Simulation summary

[SevenNet-0 (machine-learned potential)] InBP2 in R3m, neutral indium vacancy, 28-atom supercell, elemental reference states: E_form = -2.72 eV